Mg at the Σ19 (116)[1-10] symmetric tilt grain boundary in bcc Mo, one solute atom per 0.61 nm²; DFT-PBEsol (remark: only its sign in r2SCAN was checked against measurements); Rice-Wang ΔW_sep per solute, no solute migration to a better surface site after cleavage (< 0 embrittling): -0.67 eV